DFT results

AgOP2Y2 (C2/m) by r2SCAN meta-GGA -> elastic constant C44 48.9 GPa, elastic constant C55 40.1 GPa, elastic constant C66 27.3 GPa, elastic constant C15 3.4 GPa, elastic constant C25 2.6 GPa, elastic constant C35 -3.0 GPa
Br5HgTl (C2/c) by r2SCAN+rVV10 -> cell volume per atom 34.5 Å^3/atom
BaBrN3 (P2_1/m) by r2SCAN meta-GGA -> smallest nitrogen–nitrogen separation d_min 1.17 Å, shortest Ba–N bond length 2.95 Å, shortest Ba–Br bond length 3.24 Å
Tl2TcCl4F2 (C2/m) by r2SCAN+rVV10 -> EFG tensor eigenvalue V_zz for Tl 4.12 ×10²¹ V/m², η_Q(Tl) 0.94, EFG tensor eigenvalue V_zz for Tc -8.07 ×10²¹ V/m², η_Q(Tc) 0.02, size of the Tc NMR quadrupolar coupling C_Q 25.2 MHz, maximum technetium nuclear quadrupole resonance (NQR) frequency 4.19 MHz
YMnCo (Imma) by r2SCAN meta-GGA -> net magnetization 1.31 μ_B/atom
Ba2BiSb2 (P4/mbm) by r2SCAN+rVV10 -> avg. Im ε_inter for λ from 800 to 2500 nm 21
Cl6CsRb2Sc (P2_1/c) by HSE06 hybrid DFT -> calculated electronic band gap 5.67 eV
Mg5SrZn2 (Immm) by r2SCAN meta-GGA -> absorptive part of the interband relative permittivity at 3 eV 7.1, absorptive part of the interband relative permittivity at 5 eV 1.5
Co2GaNi9 (P4/mmm) by r2SCAN meta-GGA -> E_f -0.08 eV per atom
Ag2I8Sr3 (C2/m) by r2SCAN+rVV10 -> E_f -1.40 eV per atom
BiMoO4Cl (C2/m) by r2SCAN meta-GGA -> electron density-of-states effective mass 2.3 m₀, N_c at 300 K 8.5e+19 per cm³, gap to the next-higher conduction band 0.33 eV, hole mass 3.5 m₀, hole density-of-states effective mass 4.4 m₀, valence-band effective DOS at 300 K 2.3e+20 per cm³
IrRuV2 (Cmcm) by r2SCAN meta-GGA -> average volume of vanadium atoms by Bader partitioning 9.1 Å^3, average volume of ruthenium atoms by Bader partitioning 16.6 Å^3, average volume of iridium atoms by Bader partitioning 19.5 Å^3
Bi2MgTiO6 (P21/c) by r2SCAN shifted to the HSE06 gap + spin-orbit coupling -> refractive index along the b axis at 589 nm 2.66, RI (λ = 589 nm, ⊥ ab plane) 2.69, refractive index n along [100] at λ = 589 nm 2.74
ScMg2Sn (P4/mmm) by r2SCAN meta-GGA -> size of the Mg NMR quadrupolar coupling C_Q 5.28 MHz, maximum magnesium nuclear quadrupole resonance (NQR) frequency 1.47 MHz, EFG tensor eigenvalue V_zz for Sn 12.9 ×10²¹ V/m², η_Q(Sn) 0.00
InPuSn2Br8 (P-1) by r2SCAN+U -> number of electrons in occupied 5s states per Sn atom 1.9, DOS-weighted average of E − E_VBM over occupied Sn 5s states -5.43 eV, number of electrons in occupied 5p states per Sn atom 1.4, number of electrons in occupied 4p states per Br atom 5.3, DOS-weighted average of E − E_VBM over occupied Br 4p states -2.55 eV
AcAg2 (P6/mmm) by r2SCAN meta-GGA -> number of electrons in occupied 6d states per Ac atom 2.3, occupied Ac 6d band centre relative to E_F -2.23 eV, number of electrons in occupied 5f states per Ac atom 0.3, occupied Ac 5f band centre relative to E_F -2.51 eV, number of electrons in occupied 4d states per Ag atom 9.8, occupied Ag 4d band centre relative to E_F -5.11 eV
Li5O5Tc (C2/m) by r2SCAN meta-GGA -> number of electrons in occupied 4d states per Tc atom 4.6, DOS-weighted average of E − E_VBM over occupied Tc 4d states -4.57 eV, number of electrons in occupied 2p states per O atom 5.2, DOS-weighted average of E − E_VBM over occupied O 2p states -3.62 eV
BaCl6Pb2 (P-31m) by r2SCAN+rVV10 -> energy above the convex hull 102 meV per atom, cohesive energy 3.70 eV per atom, mass density 4.14 g/cm3, heat of formation with spin-orbit effects included -1.813 eV per atom
HfMgNa2Se4 (P2/m) by r2SCAN meta-GGA -> size of the Hf NMR quadrupolar coupling C_Q 978 MHz, maximum hafnium nuclear quadrupole resonance (NQR) frequency 209 MHz
F14Sb2Xe (P-1) by r2SCAN+rVV10 shifted to the HSE06 gap -> photon energy at which the direct absorption coefficient reaches 1 μm⁻¹ 4.53 eV, calculated blueshift of the absorption onset from the bandgap 0.08 eV, photon energy at which the direct absorption coefficient reaches 10 μm⁻¹ 5.83 eV, absorption coefficient at 589 nm from direct transitions 0.00 per μm, ideal solar cell efficiency for a 0.5 μm thick absorber with direct absorption only 0.0 %
Ag5Au5Pt2 (C2/m) by r2SCAN meta-GGA -> number of electrons in occupied 5d states per Pt atom 9.3, occupied Pt 5d band centre relative to E_F -2.29 eV, number of electrons in occupied 4d states per Ag atom 9.9, occupied Ag 4d band centre relative to E_F -4.48 eV, number of electrons in occupied 5d states per Au atom 9.8, occupied Au 5d band centre relative to E_F -4.22 eV
Ga3PtSc2 (Pmm2) by r2SCAN meta-GGA -> colour parameter L* 78, CIE 1976 a* coordinate 1, CIELAB b* (+ yellow, − blue) 4, CIELAB chroma C* 4
Cs4F10Pb3 (I4/mmm) by r2SCAN meta-GGA -> electron density-of-states effective mass 0.98 m₀, N_c at 300 K 2.4e+19 per cm³, gap to the next-higher conduction band 0.00 eV, hole mass 0.60 m₀, hole density-of-states effective mass 0.99 m₀, valence-band effective DOS at 300 K 2.5e+19 per cm³
Ag4Ba2In5 (Fmmm) by r2SCAN meta-GGA (remark: metallic, and in good metals electrons carry most of the heat) -> B/G 2.38, longitudinal sound velocity v_L 3.25 km/s, v_t 1.69 km/s, average elastic wave velocity v_m 1.89 km/s, θ_Debye 188 K, theoretical minimum κ_L 0.41 W/mK